Relaxed structures from a DFT study of the reaction I* + H* → HI(g) (recombinative desorption) at an adatom and the nearest rest atom (Si-I and Ge-H) on otherwise clean Si(111)-2×2 with adatoms

They can include metastable forms and reference structures, such as a clean host or a free molecule. Learned potentials proposed many of the starting structures, and made any amorphous part.

A slab (GeH13ISi98), relaxed in r2SCAN+rVV10 with the first 36 atoms held:
113
Lattice="13.3149 0 0 6.6575 11.5311 0 0 0 27.5" pbc="T T F"
H 0 0 6
H 6.657 0 6
H 3.329 1.922 6
H 9.986 1.922 6
H 6.658 3.844 6
H 13.315 3.844 6
H 3.329 5.766 6
H 9.986 5.766 6
H 6.657 7.687 6
H 13.315 7.687 6
H 9.986 9.609 6
H 16.644 9.609 6
Si 0 0 7.49
Si 6.657 0 7.49
Si 3.329 1.922 7.49
Si 9.986 1.922 7.49
Si 6.658 3.844 7.49
Si 13.315 3.844 7.49
Si 3.329 5.766 7.49
Si 9.986 5.766 7.49
Si 6.657 7.687 7.49
Si 13.315 7.687 7.49
Si 9.986 9.609 7.49
Si 16.644 9.609 7.49
Si 2.219 0 8.275
Si 8.877 0 8.275
Si 5.548 1.922 8.275
Si 12.205 1.922 8.275
Si 2.219 3.844 8.275
Si 8.877 3.844 8.275
Si 5.548 5.766 8.275
Si 12.205 5.766 8.275
Si 8.877 7.687 8.275
Si 15.534 7.687 8.275
Si 5.548 9.609 8.275
Si 12.205 9.609 8.275
Si 2.214 0.006 10.639
Si 5.544 1.922 10.585
Si 12.208 1.922 10.636
Si 8.876 3.849 10.637
Si 15.529 3.838 10.64
Si 5.555 5.767 10.639
Si 12.208 5.769 10.585
Si 8.874 7.683 10.639
Si 15.532 7.692 10.639
Si 5.55 9.606 10.585
Si 12.213 9.608 10.639
Si 15.533 11.525 10.637
Si 4.45 0.02 11.395
Si 7.735 1.922 11.386
Si 4.45 3.824 11.395
Si 11.114 3.874 11.39
Si 14.4 5.766 11.4
Si 4.451 7.709 11.399
Si 11.108 7.666 11.399
Si 7.742 9.609 11.4
Si 17.771 11.501 11.39
Si 14.42 1.922 11.458
Si 7.769 5.766 11.458
Si 14.427 9.609 11.458
Si 7.71 1.922 13.728
Si 11.131 3.906 13.733
Si 17.789 11.469 13.733
Si 4.478 0.056 13.751
Si 14.403 1.922 13.834
Si 4.479 3.787 13.751
Si 7.777 5.776 13.835
Si 14.343 5.759 13.757
Si 11.131 7.614 13.755
Si 17.788 7.761 13.756
Si 7.685 9.617 13.756
Si 14.434 9.599 13.835
Si 9.995 1.922 14.171
Si 16.64 5.771 14.181
Si 9.982 9.602 14.181
Si 3.31 1.922 14.619
Si 6.675 3.852 14.633
Si 13.332 11.523 14.634
Si 13.307 0.008 14.674
Si 13.307 3.837 14.674
Si 9.984 5.756 14.672
Si 6.659 7.684 14.662
Si 13.317 7.692 14.662
Si 16.641 9.619 14.672
Si 9.989 1.925 16.408
Si 16.628 5.782 16.457
Si 9.973 9.602 16.457
Si 3.313 1.924 17.012
Si 6.694 3.852 17.03
Si 13.354 11.525 17.031
Si 13.198 3.948 17.082
Si 10.13 5.748 17.078
Si 13.24 7.544 17.068
Si 6.584 7.834 17.068
Si 16.787 9.632 17.079
Si 19.854 11.43 17.082
Si 9.014 0.16 17.641
Si 12.009 1.923 17.64
Si 9.013 3.688 17.64
Si 15.543 3.975 17.591
Si 5.424 5.799 17.589
Si 15.587 7.613 17.581
Si 8.93 7.766 17.58
Si 12.081 9.578 17.59
Si 8.884 11.404 17.592
Ge 5.549 1.922 17.797
Si 12.2 5.763 18.19
Si 18.857 9.613 18.19
Si 16.634 5.782 18.867
Si 9.974 9.595 18.867
Si 9.992 1.924 19.053
H 5.534 1.923 19.333
I 9.956 1.927 21.532
